First-principles data

## Bi$_{4}$SbS$_{7}$ in Cm, No. 8
r2SCAN+rVV10 results
average QTAIM charge of Bi: 1.29 e
average QTAIM charge of Sb: 1.21 e
average QTAIM charge of S: -0.91 e

## Ti2TeSe3 in Pm
r2SCAN+rVV10 results
Ti 3d contribution to N(E$_{F}$) in states per eV per Ti atom: 0.54
Te 5s contribution to N(E$_{F}$) in states per eV per Te atom: 0.005
Te 5p contribution to N(E$_{F}$) in states per eV per Te atom: 0.10
Se 4p contribution to N(E$_{F}$) in states per eV per Se atom: 0.078

## Sc6SiAs2Se3 in C2/m
r2SCAN meta-GGA results
average QTAIM charge of Sc: 1.64 e
average QTAIM charge of Si: -1.95 e
average QTAIM charge of As: -1.79 e
average QTAIM charge of Se: -1.44 e

## LiFeMo$_{2}$O$_{8}$ in P-1, No. 2
r2SCAN+U results
first-order pressure coefficient of the electronic gap: -23.2 meV/GPa
calculated band-gap deformation potential dE_g/d ln V: 0.91 eV
normalized volume derivative of the magnetic moment, (V/M)(dM/dV): 0.10
bulk modulus: 39.1 GPa